r²SCAN+rVV10 predicts that InSnBSe5 [C2/m] has a calculated density of 5.30 g/cc, a ΔE vs. competing phases of 70 meV atom⁻¹ and a cohesive energy per atom of 3.61 eV/atom.

DFT-r2SCAN gives NbMn2Co3B3 [Pmma] a calculated density of 7.61 g/cc, a cohesive energy per atom of 5.46 eV/atom and a density of states at the Fermi energy of 0.299 per eV per atom.

PBEsol+DMFT at 600 K gives Ba2LaNb5O15 [P4/mbm] a magnetic-ion contribution to the states at the poorer edge of the DMFT gap (0 if there is no gap or a wide band sets it) of 0.00 %.

r²SCANh gives Sr3Zr2O7 [I4/mmm] a calculated E_g of 4.64 eV.

r²SCAN+U gives post-spinel NaMn2O4 a bulk modulus of 119 GPa.

GW (G0W0 from r²SCAN) predicts that Cs8Pb3Sn2S4 [P1] (start: r²SCAN) has a calculated E_g of 1.85 eV.

DFT-HSE06 predicts that Cs2HgSn [I-4c2] has a calculated E_g of 0.00 eV.

G0W0 from HSE06 with spin-orbit coupling gives NaLiGaGe [P-3m1] (start: HSE06) an energy margin of the topological classification (G0W0) of 0.02 eV, an E_inv (G0W0, negative for inverted bands) of 0.02 eV and a persistent inversion energy in the single-shot GW approximation of 0.02 eV.

r²SCAN+rVV10 predicts that Si2O3(SO3) [C2/m] has a formation enthalpy of -2.34 eV/atom.

DFT-r2SCAN gives Na3FeSc2Ir2O9 [R3m] a calculated E_g of 0.19 eV.

DFT (LDA) gives Re4Os5B [P-6m2] a calculated density of 21.47 g/cc, a ΔE vs. competing phases of 32 meV atom⁻¹ and a density of states at the Fermi energy of 0.56 per eV per atom.

DFT-r2SCAN gives BaSr2Be6As6 [P-31m] a total magnetic moment per atom of 0.00 μB/atom.

DFT-r2SCAN gives BaAuGaSe3 [P4/n] a calculated density of 6.46 g/cc, a ΔE vs. competing phases of 20 meV atom⁻¹ and a cohesive energy per atom of 3.80 eV/atom.

r²SCAN+rVV10 gives Al2TiS4 [C2] a total magnetic moment per atom of 0.00 μB/atom.

r²SCAN+U predicts that CuVF3 [P3] has a calculated density of 4.62 g/cc, a ΔE vs. competing phases of 68 meV atom⁻¹ and a density of states at the Fermi energy of 0.12 per eV per atom.

DFT-r2SCAN predicts that NaBa4YIr2O12 [R-3m] has a calculated density of 7.10 g/cc, a ΔE vs. competing phases of -43 meV atom⁻¹ and a cohesive energy per atom of 5.42 eV/atom.

DFT-r2SCAN gives Fe3Sc5O12 [P31m] a formation enthalpy of -2.99 eV/atom.

diffusion Monte Carlo on cohesion (with LDA's fixed nodes) predicts that Ba3NF3 [P21/m] has an E_coh (DMC) of 4.76 eV/atom.

r²SCAN+U+rVV10 predicts that AgFeO(SeO3) [P21] has a volume of 14.1 Å³/atom.

r²SCAN+rVV10 gives CuZnSiPSe2 (105) [I-42d] a surface energy γ of 0.76 J/m^2.

r²SCAN+rVV10 gives BiSiSe3 [R-3] a total magnetic moment per atom of 0.00 μB/atom.

r²SCAN+U predicts that BaCuFeO3 [Pc] has a calculated density of 5.22 g/cc and a ΔE vs. competing phases of 72 meV atom⁻¹.

DFT-r2SCAN predicts that Ba2GaO3 [P21] has a formation enthalpy of -2.52 eV/atom.

DFT-r2SCAN predicts that LiMn2Si [Fm-3m] has a G of 60 GPa and an E of 141 GPa.

DFT-r2SCAN predicts that RbTc4O8 [I4/m] has a formation enthalpy of -1.66 eV/atom.

DFT-r2SCAN gives Ca2ZnP2 [Cmc21] a calculated density of 3.14 g/cc, a ΔE vs. competing phases of -65 meV atom⁻¹ and a cohesive energy per atom of 3.65 eV/atom.

r²SCAN+U+rVV10 predicts that Ba8CaCdSc2Ru2Mo2O24 [Pmm2] has a calculated density of 6.32 g/cc and a ΔE vs. competing phases of 4 meV atom⁻¹.

DFT-r2SCAN predicts that praseodymium trihydride [C2/m] has a calculated density of 5.70 g/cc. Experiment gives PrH3 (amorphous) a density of 5.5 g/cm³.

DFT-r2SCAN gives Co9Si (10-17) [R-3m] a surface energy γ of 2.45 J/m^2.

DFT-r2SCAN predicts that AgPtAuO2 [P2/m] (remark: the magnetic order is undecided) has a total magnetic moment per atom of 0.03 μB/atom.

HSE06+D3 gives CuPI5 [P21] a formation enthalpy of -0.02 eV/atom.

SCAN predicts that YCuO3 [Pnma] has a total magnetic moment per atom of 0.00 μB/atom.